When near-interface Ga dangling bond (N3 backbonds) + NH₂, Si₃N₄ on polar GaN (interface 1 (Si₃N₄ on Ga-polar GaN(0001)), 0.6 Å into the GaN) is calculated with HISS (remark: one site in one model; shallow levels aren't counted; a lower structure may be missing; its depth differs with its charge), the lowest-energy charge state over the entire GaN bandgap is 0.00 e.

We ran r2SCAN-D4/SMD//B3LYP-D4 on F⁻ attack on a SiF₃-N(CH₃)SiH₃ cluster representing SiCN with Si–N bond rupture in aqueous medium (associative pathway, 3 additional explicit waters, etchant concentration 1 mol/L) (remark: this method missed its lab check; no saddle was found, so a constrained structure stands in for it; in ωB97M-V/SMD it lies below a neighboring minimum, so is no barrier from that side) and found that its free energy of the Si–F bond-forming transition state TS1 relative to the isolated reactants at 25 °C is 28.9 kJ mol⁻¹.

When a C atom (bonded to O and 2 C; one of 2 alike) of intact adsorbed acetylacetone (enol) on OH-terminated α-Al₂O₃(11̄02) with terminal and bridging OH densities of 4.1 and 4.1 nm⁻², respectively (adsorbate coverage of 0.82 per nm²) is calculated with r2SCAN+rVV10 (remark: at best metastable, as a reacted form is lower), the interatomic distance between bonded C and O atoms is 1.26 Å, the minimum bond distance r_min(C–C) is 1.41 Å, the largest bonded C–C distance is 1.49 Å and the height z (z = 0 at the top heavy atom of the adsorbate-free surface) is 1.2 Å.

We ran RPBE//rev-vdW-DF2 on adsorbed AlH₂(N(CH₃)₂) on Ni₂Al₃(101̄1) with Al termination (remark: the same calculation in rev-vdW-DF2 missed its lab check) and found that its adsorbate binding energy (negative = attractive) is -1.81 eV and its formation energy referenced to solid Al and gas-phase CH₄, NH₃ and H₂ is 0.96 eV.

We ran DD-PBE0 on HSE06 geometries on a nearest-neighbor Sr_Hf–Ta_Hf pair in ordered Hf₀.₅Zr₀.₅O₂ in Pc, No. 7 (polar orthorhombic phase, Hf and Zr in alternate (001) planes, charge 0, spin 1/2, about C1 symmetry, nucleus: Zr with 7 O at 2.03 to 2.29 Å, 4.01 Å from the atom with the most spin) (remark: this charge is never the stable one; the isotropic part is numerically unsure by about 3 MHz; the isotropic part lacks core polarization) and found that its ⁹¹Zr Fermi contact term A_iso is -15.9 MHz.

When a Ga atom (bonded to 4 O; 3.22 Å from the defect) at an O vacancy holding one H (charge +1; as H on metal; the missing O was bonded to 3 Ga; nearest metals Ga at 1.7 Å, Ga at 1.9 Å, Ga at 2.8 Å, Ga at 2.9 Å and Ga at 3.2 Å) in amorphous Ga2O3 is calculated with r2SCAN (remark: such values missed their lab check; a learned potential made the glass), the ⁷¹Ga quadrupolar coupling constant C_Q is 17.6 MHz and the quadrupole asymmetry parameter η is 0.20.

When the point defect Te_O in ZnO (zinc monoxide) (total spin moment of 1 μB in the +1 charge state and 0 μB in the 0 charge state) is calculated with HSE06 (remark: from an extrapolated curve; such barriers missed their lab check, and real ones can be far lower), the classical h⁺ capture barrier (CCD curve crossing, q_initial = 0) is 0.04 eV.

We ran ωB97M-V//ωB97X-D3(BJ) on the gas-phase dissociative ionization e⁻ + Zr(NMe2)3(OSiH3) → Zr(NMe2)2(OSiH3) + NMe2⁺ (rearranged) + 2 e⁻ (remark: not checked against measurements) and found that its thermodynamic threshold (T = 0 K) is 9.55 eV.

When oxygen vacancy (V_O) in amorphous indium gallium zinc oxide with In:Ga:Zn = 2:1:2 is calculated with HISS (remark: a learned potential made the glass; not checked against measurements), the SD across samples of the long-range migration barrier (from the deepest site), charge +2 is 0.14 eV.

We ran RPBE on a nearest-neighbor Nᵢ–Vac_Al pair in CuAl in C2/m, No. 12 (Al vacancy at the 4i site, nearest neighbor Cu at 2.50 Å, β = 125°) (remark: not checked against measurements; a lower pair with a displaced host atom isn't counted; only metastable, as the same atoms are lower as a pair) and found that its relative formation energy of N (most stable site = 0) under extreme Cu-rich conditions, at which a native defect forms at no energy cost is 1.49 eV, its relative formation energy of N (most stable site = 0) under extreme Al-rich conditions, at which a native defect forms at no energy cost is 2.28 eV and its formation energy relative to the most stable N site, at the midpoint of the chemical potential range is 1.89 eV.

We ran HSE06 on a nearest-neighbor F_O–P_Si pair in Si₂N₂O (disilicon dinitride oxide) in Cmc2₁, No. 36 (charge +1, spin 1/2, about C1 symmetry, nucleus: P with 3 N at 1.64 to 1.65 Å, part of the defect and with the most spin) (remark: the isotropic part lacks core polarization) and found that its ³¹P Fermi contact hyperfine constant is 1827 MHz and its ³¹P anisotropic hyperfine coupling constant b (A∥ = a + 2b) is 180 MHz.

We ran r2SCAN on a Ga atom (bonded to 4 O; 3.82 Å from the defect) at an O vacancy (charge +2; the missing O was bonded to 3 In; nearest metals In at 1.8 Å, In at 2.1 Å, In at 2.5 Å, In at 3.3 Å and Ga at 3.3 Å) in non-crystalline In-Ga oxide of metal composition In:Ga = 2:1 (remark: not checked against measurements; a learned potential made the glass; includes a lasting rearrangement of the glass; without the cell's charged background, about 0.2 eV higher per unit of positive charge; with the core hole its sign may differ) and found that its initial-state Ga 1s core-level binding energy shift relative to the Ga average in the defect-free film is 0.66 eV and its Ga 1s BE shift (initial state only, same atom, defective minus pristine) is 0.31 eV.

We ran HSE06 on Nb substituting for Sn in free-standing monolayer 1T-SnS₂ (remark: not checked against measurements) and found that its formation energy in the neutral charge state (chemical potentials from bcc Nb and α-Sn) is -1.33 eV.

We ran PBEsol on HSE06 geometries on B on Al's site next to S on N's site in wurtzite AlN in P63mc (charge 0, spin 1/2, about Cs symmetry, nucleus: S with 3 Al at 2.18 to 2.21 Å, part of the defect, 2.52 Å from the atom with the most spin) (remark: this charge is never the stable one) and found that its ³³S nuclear quadrupole coupling constant is 5.94 MHz and its local spin population from Voronoi analysis is 0.017 electrons.

We ran PBEsol on HSE06 geometries on a Si dangling bond (backed by three Si, a centre of the Pb family) (charge +1; 1.5 Å into the Si from the interface; nearest its centre are Si at 0.0 Å, Si at 2.3 Å and Si at 2.3 Å) in a stack of SiO2 on Si(111) (remark: atoms' shifts narrowly missed their lab check; one small model of the interface) and found that its change in initial-state Si 2p binding energy caused by the defect at one atom 0.0 Å from its centre is 1.45 eV, its initial-state ΔBE(Si 2p) due to the defect (single atom, lower ΔBE of 2 site types 2.3 Å from defect center) is 0.55 eV, its defect-induced initial-state Si 2p binding-energy shift averaged over 2 atoms 2.3 Å from the defect center (higher-valued of 2 site types at that distance) is 0.62 eV, its defect-induced Si 2p core-level binding energy shift (initial-state approximation, mean of 2 atoms at 3.4 Å from the defect centre) is 0.49 eV, its change in initial-state Si 2p binding energy caused by the defect at one atom 3.6 Å from its centre is 0.45 eV and its defect-induced Si 2p core-level binding energy shift (initial-state approximation, mean of 2 atoms at 3.8 Å from the defect centre) is 0.38 eV.

When the band of the in-plane vibration of H bonded to three Rh (the lower in wavenumber of 2 such; one mode per cell) at the reacting site before the step OMe* + H* → MeOH (earlier: MeOH dissociates at a bond to H) on Rh(111) (clean) (supercell cross-section 1.0 nm²) is calculated with PBEsol (remark: such values missed their lab check in r2SCAN+rVV10), the harmonic frequency is 752 1/cm.

When the point defect Cd_As in As₂Se₃ (diarsenic triselenide) in C2/m, No. 12 (at the 4i position with 6 Se nearest neighbours, average bond length 2.68 Å, with elemental reservoirs) is calculated with r2SCAN+rVV10 with HSE06 band edges (remark: not checked against measurements), the formation energy with the Fermi level at midgap is -0.94 eV and the equilibrium charge state for a mid-gap Fermi level is -1 e.

We ran HSE06-D3(BJ)//r2SCAN+rVV10 on the reaction SiH2I2(g) → SiH2I* + I* (dissociative adsorption; the two halves go to facing atoms of two dimer rows) at whichever two nearby dimer atoms give the lowest path (bare Ge and bare Ge) on bare Ge(001)-2×1 surface (periodic surface cell, 2.56 nm²) (remark: not checked against measurements) and found that its adsorption energy before reaction (negative if bound) is -1.02 eV, its E_rxn (product vs. separated reactants) is -2.27 eV and its energy change from the separated reactants to the product, at the best site located is -2.61 eV.

We ran harmonic transition-state theory on optB88-vdW//rev-vdW-DF2 on the reaction Si₂Cl₆* → 2 SiCl₃* on Si-terminated tetragonal MoSi₂(112) precovered with 9.7 O per nm² (cell cross-section 1.24 nm^2) (remark: the same calculation in rev-vdW-DF2 missed its lab check on clean surfaces' barriers; the surface itself rearranges; the layer rearranges into a lower form than its reference; counts from the reactant's rearranged layer; the top may be too high, as its layer is in a higher form than the reactant's; the search may have missed a lower arrangement of the layer; may include a further rebuilding of the surface; a lower path may have been missed; only an estimate, as no saddle converged; may be too fast, as any rise to the separated fragments isn't counted) and found that its log10 of the forward rate constant in s⁻¹ at 200 °C is -7.6, its log10 of the forward rate constant in s⁻¹ at 300 °C is -4.2 and its log10 of the forward rate constant in s⁻¹ at 400 °C is -1.7.

We ran r2SCAN on Mn_Sc at the CSL interface between Al₃Sc(111) and 3C-SiC(111) with Si termination of the 3C-SiC (1.16 nm² of interface per solute atom, surface cell ratio 4:13, relative rotation 13.9°, residual SiC strain 4.1% / 4.1%) (remark: this method missed its lab check; an idealized interface, with no sites tried inside the SiC; the conductor would break within itself first; includes a transfer of charge that parted faces wouldn't have) and found that its free-surface minus interface segregation energy per solute atom (Rice-Wang, negative = embrittling), with the solute on the SiC fracture surface is 2.16 eV and its change in Griffith work of interfacial separation due to the solute, per unit area, solute on the SiC free surface after cleavage is 0.30 J/m^2.

We ran LAK on r2SCAN geometries on a Zn atom (bonded to 4 O and 1 H; to 4 O without the defect; 2.11 Å from the defect) at interstitial H (charge -1; as H on metal; nearest metals Ga at 1.6 Å, Zn at 2.1 Å, Ga at 2.3 Å, Ga at 2.9 Å and Ga at 3.1 Å) in non-crystalline Ga-Zn oxide of metal composition Ga:Zn = 2:1 (remark: such values missed their lab check; a learned potential made the glass; usually not the lowest form at this charge; includes a lasting rearrangement of the glass) and found that its ⁶⁷Zn quadrupolar coupling constant C_Q is -23.8 MHz.

We ran LC-ωPBE-D3(BJ)/SMD//B3LYP-D4 on the aqueous cleavage of the Si-Ge bond of Si(OH)-Ge at a corner of a ten-atom cage cut from silicon and capped with H, as on a (111) face, with Si elsewhere (a cluster model of SiGe) by F⁻ (associative pathway, 3 additional explicit waters, etchant concentration 1 mol/L) (remark: this method missed its lab check) and found that its free energy of the pre-reaction complex with respect to the isolated reactants at 25 °C is 22.5 kJ mol⁻¹, its free energy of the Si–F bond-forming transition state TS1 relative to the isolated reactants at 25 °C is 50.6 kJ mol⁻¹, its ΔG of the first intermediate (adduct) vs. separated reactants at 25 °C is 49.7 kJ mol⁻¹, its ΔG(IM2) relative to isolated reactants (bond cleaved, new group on central atom, T = 25 °C) is 49.4 kJ mol⁻¹, its free energy of the H-transfer transition state TS3 relative to the isolated reactants at 25 °C is 80.0 kJ mol⁻¹ and its relative free energy of the product complex (PC) at 25 °C, with the sum of the isolated reactants set to zero is -7.7 kJ mol⁻¹.

We ran DD-r2SCAN on the point defect Nb_Ga in GaAs (gallium monoarsenide) (most favourable atomic arrangement for each defect charge) and found that its E(+/0) - E_VBM is 0.25 eV, its pressure coefficient of the (+1/0) charge transition level with respect to the valence band edge is -5 meV/GPa and its pressure coefficient of the energy separation from the (+1/0) level up to the CBM is 119 meV/GPa.

When O interstitial defect in amorphous In₂O₃ (mean over 7 sites with 4 In around the defect's anion, Fermi level at the conduction band minimum, against ½O2) is calculated with HSE06 (remark: a learned potential made the glass; not checked against measurements, and a related check on crystals missed), the E_form, charge state -2 is -0.48 eV.

We ran HSE06 on r2SCAN geometries on an O atom (bonded to 1 In and 2 Ga; 3.47 Å from the defect) at an O vacancy holding one H (charge -1; as H on metal; the missing O was bonded to 1 In, 2 Ga and 1 Zn; nearest metals Ga at 1.5 Å, Zn at 1.7 Å, In at 2.4 Å, Ga at 2.5 Å and Ga at 2.9 Å) in glassy InGaZnO₄ (remark: such values missed their lab check; a learned potential made the glass; it may ionize in a larger cell; metals trap two of the electrons, and in HSE06 such forms are almost never as stable as charge +1) and found that its nuclear quadrupole coupling constant C_Q of ¹⁷O is 4.57 MHz.

We ran HSE06 on r2SCAN+rVV10 geometries on P42/nmc tetragonal ZrO₂, La on 12.5% of cation sites, compensating O vacancies on 3.12% of O sites (in-plane lattice fixed to the polar phase's (111) plane at 0% biaxial strain, most stable orientation of this phase, one Zr₂₈La₄O₆₂ special quasirandom structure) (remark: not checked against measurements; the polar phase is strongly distorted) and found that its shift of the highest occupied level from its position in the polar Pca2_1 film, using anion alignment is -0.16 eV and its conduction band minimum relative to that of the polar Pca21 film (aligned at the anions) is 0.14 eV.

When Ca on Ga's site next to Ge on Ga's site in wurtzite GaN in P63mc (charge +1, spin 1/2, about C1 symmetry, nucleus: N with 3 Ga at 1.96 to 1.98 Å and 1 Ca at 2.25 Å, with the most spin) is calculated with HSE06, the isotropic part of the nitrogen-14 hyperfine tensor is 28.6 MHz, the ¹⁴N anisotropic hyperfine constant b (A∥ = a + 2b) is 36.1 MHz, the quadrupolar coupling constant C_Q for nitrogen-14 is 4.00 MHz, the η is 0.01, the local spin population from Voronoi analysis is 0.767 electrons and the site-projected net spin of s character (PAW sphere) is 0.020 electrons.

When interstitial oxygen near the interface between amorphous HfO₂ and the underlying amorphous In₃GaZn₂O₈ (depth of 5.4 Å in amorphous In₃GaZn₂O₈ from interface 2, 2 O neighbor(s) in charge state +2, 2 In and 1 Zn neighbor(s) in charge state -2) is calculated with HSE06 (remark: one site in one model; a metastable level; the glass itself may hold the carrier; includes a wider rearrangement of the stack; the defect moves or rebonds away from this site; not converged with the cell's size; its depth differs with its charge; this method missed its lab check), the ε(-1/-2) − E_VBM, a-HfO₂ is 1.11 eV and the (-1/-2) charge transition level below the CBM of amorphous HfO₂ is 4.44 eV.

When interstitial manganese diffusion in TiSi₂ (titanium disilicide) in Cmcm, No. 63 (cell edges ordered a < c < b) is calculated with r2SCAN, the QTAIM charge of Mn in the ground-state configuration is -1.21 e, the local magnetic moment on Mn in the most stable configuration is 0 μ_B, the ground-state relaxation volume is 16.9 Å^3, the nearest manganese-silicon separation in the lowest-energy state is 2.14 Å and the nearest manganese-titanium separation in the lowest-energy state is 2.70 Å.

When the point defect Bᵢ in Si (elemental silicon) (charge state -1) is calculated with PBEsol (remark: rough, as its electronic state depends on the k-points), the minimum boron–silicon separation r_min is 1.96 Å, the interatomic distance r_B–Si (2nd nearest Si) is 2.00 Å and the d(B–Si) for the 3rd–4th nearest Si atoms is 2.06 Å.

When adsorbed MoO₂F₂ on Mo(110) with preadsorbed Si at 10.7 atoms/nm² (cell cross-section 1.12 nm^2) is calculated with rev-vdW-DF2 (remark: the surface itself rearranges; an adsorbed state may be short-lived), the closest Mo(ads)–Si(surf) contact is 2.43 Å, the closest O(ads)–Si(surf) contact is 1.64 Å, the largest Mo-F bond length inside the adsorbate is 1.91 Å and the largest Mo-O bond length inside the adsorbate is 1.95 Å.

When SiH2CH3 adsorbed on Si-terminated tetragonal WSi2(112) precovered with 12.9 O per nm² (1.24 nm² cell) is calculated with RPBE//rev-vdW-DF2 (remark: the same calculation in rev-vdW-DF2 missed its lab check on clean surfaces; the surface itself rearranges; an adsorbed state may be short-lived; may include a further rebuilding of the surface), the shift in adsorption energy vs. the clean surface (positive if weaker) is 0.95 eV.